Calculated properties

At the r²SCAN level, monoclinic Au4 Ba3 Sn2 (#12) shows an average partial charge on barium by Bader partitioning of 1.34 e, an average partial charge on gold by Bader partitioning of -0.86 e and an average partial charge on tin by Bader partitioning of -0.30 e.
According to r²SCAN, cubic Ti1 V3 (#225) has an average partial charge on titanium by Bader partitioning of 0.82 e and an average partial charge on vanadium by Bader partitioning of -0.27 e.
According to r²SCAN, monoclinic Au7 Pd3 (#12) has an average partial charge on palladium by Bader partitioning of 0.08 e and an average partial charge on gold by Bader partitioning of -0.03 e.
At the r²SCAN level, trigonal C1 Ga1 Ta1 V1 (#164) shows an average partial charge on tantalum by Bader partitioning of 1.28 e, an average partial charge on vanadium by Bader partitioning of 1.25 e, an average partial charge on gallium by Bader partitioning of -0.63 e and an average partial charge on carbon by Bader partitioning of -1.90 e.
At the r²SCAN level, orthorhombic Bi1 In4 Sn1 (#59) shows an average partial charge on indium by Bader partitioning of 0.13 e, an average partial charge on tin by Bader partitioning of -0.20 e and an average partial charge on bismuth by Bader partitioning of -0.33 e.
At the r²SCAN level, monoclinic I1 K5 O6 (#12) shows an average partial charge on potassium by Bader partitioning of 0.83 e, an average partial charge on iodine by Bader partitioning of 3.52 e and an average partial charge on oxygen by Bader partitioning of -1.28 e.
According to r²SCAN, delta3-MoN has an average partial charge on molybdenum by Bader partitioning of 1.48 e and an average partial charge on nitrogen by Bader partitioning of -1.48 e.
At the r²SCAN level, cubic H3 Li1 Rh1 (#221) shows an average partial charge on lithium by Bader partitioning of 0.90 e, an average partial charge on rhodium by Bader partitioning of -0.03 e and an average partial charge on hydrogen by Bader partitioning of -0.29 e.
At the r²SCAN level, Sc3ZrIn4 (Pmma) shows an average partial charge on scandium by Bader partitioning of 1.25 e, an average partial charge on zirconium by Bader partitioning of 0.78 e and an average partial charge on indium by Bader partitioning of -1.13 e.
At the r2SCAN+U level, orthorhombic Np1 O3 Sc1 (#62) shows an average partial charge on scandium by Bader partitioning of 2.06 e, an average partial charge on neptunium by Bader partitioning of 2.14 e and an average partial charge on oxygen by Bader partitioning of -1.40 e.
According to r²SCAN, rhombohedral Ca1 O3 Pd1 (#148) has an average partial charge on calcium by Bader partitioning of 1.58 e, an average partial charge on palladium by Bader partitioning of 1.49 e and an average partial charge on oxygen by Bader partitioning of -1.02 e.
According to r2SCAN+U, orthorhombic Ca1 Fe2 O4 (#63) has an average partial charge on calcium by Bader partitioning of 1.57 e, an average partial charge on iron by Bader partitioning of 1.88 e and an average partial charge on oxygen by Bader partitioning of -1.33 e.
According to r²SCAN, orthorhombic Ca2 Cu2 Pt1 (#71) has an average partial charge on calcium by Bader partitioning of 1.35 e, an average partial charge on platinum by Bader partitioning of -1.62 e and an average partial charge on copper by Bader partitioning of -0.54 e.
At the r²SCAN level, tetragonal In1 Ru3 Ta2 (#123) shows an average partial charge on tantalum by Bader partitioning of 1.31 e, an average partial charge on ruthenium by Bader partitioning of -1.03 e and an average partial charge on indium by Bader partitioning of 0.47 e.
According to r²SCAN, KCuP2O6 (C2/c) has an average partial charge on potassium by Bader partitioning of 0.89 e, an average partial charge on copper by Bader partitioning of 0.72 e, an average partial charge on phosphorus by Bader partitioning of 3.85 e and an average partial charge on oxygen by Bader partitioning of -1.55 e.
At the r²SCAN level, Ba2Mg5In3 (P-4m2) shows an average partial charge on barium by Bader partitioning of 1.17 e, an average partial charge on magnesium by Bader partitioning of 0.25 e and an average partial charge on indium by Bader partitioning of -1.19 e.
At the r²SCAN level, hexagonal Ge1 Mg2 Pt3 (#194) shows an average partial charge on magnesium by Bader partitioning of 1.63 e, an average partial charge on platinum by Bader partitioning of -1.24 e and an average partial charge on germanium by Bader partitioning of 0.44 e.
According to r2SCAN+rVV10, trigonal Cl6 Rb1 Sc1 Sn1 (#149) has an average partial charge on rubidium by Bader partitioning of 0.89 e, an average partial charge on scandium by Bader partitioning of 2.02 e, an average partial charge on tin by Bader partitioning of 1.37 e and an average partial charge on chlorine by Bader partitioning of -0.71 e.
According to r2SCAN+rVV10, rhombohedral Bi1 Si1 Te3 (#148) has an average partial charge on bismuth by Bader partitioning of 0.80 e, an average partial charge on silicon by Bader partitioning of 0.71 e and an average partial charge on tellurium by Bader partitioning of -0.50 e.
According to r2SCAN+U, triclinic Ca1 Ni2 O4 (#2) has an average partial charge on calcium by Bader partitioning of 1.59 e, an average partial charge on nickel by Bader partitioning of 1.43 e and an average partial charge on oxygen by Bader partitioning of -1.11 e.
According to r²SCAN, tetragonal Al1 H6 Li1 Mg1 (#102) has an average partial charge on lithium by Bader partitioning of 0.88 e, an average partial charge on magnesium by Bader partitioning of 1.68 e, an average partial charge on aluminum by Bader partitioning of 2.38 e and an average partial charge on hydrogen by Bader partitioning of -0.82 e.
According to r²SCAN, rhombohedral Ba2 Mg1 N6 Re2 (#166) has an average partial charge on barium by Bader partitioning of 1.55 e, an average partial charge on magnesium by Bader partitioning of 1.75 e, an average partial charge on rhenium by Bader partitioning of 1.66 e and an average partial charge on nitrogen by Bader partitioning of -1.36 e.
At the r2SCAN+U level, triclinic Ag1 Cl6 Cu2 Ni1 (#2) shows an average partial charge on silver by Bader partitioning of 0.70 e, an average partial charge on copper by Bader partitioning of 0.80 e, an average partial charge on nickel by Bader partitioning of 1.18 e and an average partial charge on chlorine by Bader partitioning of -0.58 e.
According to r²SCAN, orthorhombic Ag4 Ca2 La1 (#71) has an average partial charge on calcium by Bader partitioning of 1.33 e, an average partial charge on lanthanum by Bader partitioning of 1.52 e and an average partial charge on silver by Bader partitioning of -1.05 e.
At the r²SCAN level, Sr2Ag2Au4Al (I4/mmm) shows an average partial charge on strontium by Bader partitioning of 1.45 e, an average partial charge on silver by Bader partitioning of -0.39 e, an average partial charge on gold by Bader partitioning of -0.98 e and an average partial charge on aluminum by Bader partitioning of 1.80 e.
At the r2SCAN+rVV10 level, monoclinic Pd(NO3)2·2H2O (#14) shows an average partial charge on palladium by Bader partitioning of 1.04 e, an average partial charge on nitrogen by Bader partitioning of 0.90 e, an average partial charge on hydrogen by Bader partitioning of 0.65 e and an average partial charge on oxygen by Bader partitioning of -0.68 e.
At the r2SCAN+rVV10 level, ZrSeSBr2 (P-1) shows an average partial charge on zirconium by Bader partitioning of 2.09 e, an average partial charge on selenium by Bader partitioning of -0.26 e, an average partial charge on sulfur by Bader partitioning of -0.61 e and an average partial charge on bromine by Bader partitioning of -0.61 e.
At the r²SCAN level, trigonal Fe5 Sn1 (#164) shows an average partial charge on iron by Bader partitioning of 0.02 e and an average partial charge on tin by Bader partitioning of -0.09 e.
According to r2SCAN+U, triclinic Fe3F8·2H2O (#2) has an average partial charge on iron by Bader partitioning of 1.99 e, an average partial charge on oxygen by Bader partitioning of -1.24 e, an average partial charge on hydrogen by Bader partitioning of 0.64 e and an average partial charge on fluorine by Bader partitioning of -0.75 e.
At the r2SCAN+rVV10 level, triclinic C5H9NO3S (#2) shows an average partial charge on carbon by Bader partitioning of 0.50 e, an average partial charge on hydrogen by Bader partitioning of 0.12 e, an average partial charge on oxygen by Bader partitioning of -1.04 e, an average partial charge on nitrogen by Bader partitioning of -0.62 e and an average partial charge on sulfur by Bader partitioning of 0.18 e.
At the r²SCAN level, orthorhombic Ag4 La3 Zn4 (#71) shows an average partial charge on lanthanum by Bader partitioning of 1.38 e, an average partial charge on silver by Bader partitioning of -0.62 e and an average partial charge on zinc by Bader partitioning of -0.41 e.
According to r2SCAN+rVV10, monoclinic Al2 Br8 Zn1 (#12) has an average partial charge on zinc by Bader partitioning of 1.09 e, an average partial charge on aluminum by Bader partitioning of 2.36 e and an average partial charge on bromine by Bader partitioning of -0.73 e.